[r2SCAN] zinc aluminum oxide Zn3Al2O6 (No. 160), neutral native Al interstitial, 44-atom supercell, referenced to the pure elements: energy of formation = 4.25 eV
[M06-SX] ordered MgTe0.75Se0.25 (No. 221) (remark: doubtful: it includes the strain energy of another functional's geometry): energy of mixing ΔE_mix (reference states: MgSe and MgTe, both in space group Fm-3m) = 41.82 meV per atom
[r2SCAN+rVV10] hafnium titanium telluride HfTi2Te6, Bi substitutional on Ti in a sheet, substitution level 1/8: electron work function = 5.13 eV
[MACE-MPA-0 (machine-learned potential)] MnSn4Te4Se (No. 79): C44 = 9.90 GPa, maximum zone-centre vibrational frequency of the computational cell = 153.8 1/cm, energy of mixing ΔE_mix (reference states: MnSn4Te5 and MnSn4Se5, both in space group I4) = -2.640 meV per atom, Voigt-Reuss-Hill Poisson ratio ν_VRH = 0.297, longitudinal sound velocity vl (polycrystalline) = 3.172 km s⁻¹, aggregate shear-wave velocity VS = 1.704 km s⁻¹
[PBEsol] ScCuOS (No. 166), Cl substitutional on O, substitution level 1/8 (remark: doubtful): calculated max. energy gap near EF = 0.460 eV
[r2SCAN] ScCoBN (No. 129), (100) slab, 9.9 Å slab: mean nearest-neighbour distance = 1.773 Å, z_max − z_min of the slab's atomic positions = 8.471 Å, smallest interatomic separation = 1.412 Å
[LDA] Cs2NaInH6 (Fm-3m), Sr substituting for Cs, 1 in 8 (remark: doubtful): total magnetization of the cell = 0.000 Bohr magnetons, largest single-site spin moment (m_max) = 0.000 Bohr magnetons
[SevenNet-l3i5 (machine-learned potential)] NbW3Mo2 (Imma): wavenumber of the lowest-lying optical phonon at the Brillouin zone centre (negative if imaginary) = 101.9 1/cm
[MACE-MPA-0 (machine-learned potential)] La2Co2Pb3GeSi2 (No. 5): Hill shear modulus = 24.27 GPa, Young's modulus E in the Hill approximation = 65.47 GPa, maximum zone-centre vibrational frequency of the computational cell = 352.6 1/cm, energy of mixing ΔE_mix (reference states: LaCoGe2Si and LaCoPb2Si, both in space group I4mm) = 38.3 meV per atom, Voigt-Reuss-Hill Poisson ratio ν_VRH = 0.349, longitudinal sound velocity vl (polycrystalline) = 3.517 km s⁻¹
[PBEsol] intermetallic Sr2PdIn2Sn4 (No. 139), (101) slab, 22.7 Å slab: density of states within about 0.2 eV of the Fermi energy = 0.516 states/eV per atom
[HSE06] MgMnCu2S4 (I-42m), (100) surface, 13.3 Å film: calculated VBM–CBM gap = 0.00 eV
[PBEsol] zirconium palladium oxide ZrPd2O6 (No. 162) (remark: doubtful): conduction-band effective mass = 0.81 m_0
[PET-OMat-S (machine-learned potential)] intermetallic GaAl5 (No. 164), (10-10) slab, 4.9 Å slab: γ_surf = 0.80 J m-2
[r2SCAN] titanium cobalt germanide Ti4CoGe3 (No. 140): density of states within about 0.4 eV of the Fermi energy = 0.904 states/eV per atom
[HSE06] rubidium lithium indium fluoride Rb2LiInF6 (No. 225), neutral In vacancy, 40-atom simulation cell: calculated max. energy gap near EF = 7.500 eV, calculated occupied-unoccupied gap = 0.178 eV, total magnetization of the cell = 3 Bohr magnetons, largest single-site spin moment (m_max) = 0.430 Bohr magnetons
[r2SCAN] ordered Zr0.5Ti1.5Ge (No. 107), neutral Zr vacancy, 30-atom simulation cell: mean outward NN displacement Δr around the defect = -0.079 Å, maximum host-atom displacement = 0.086 Å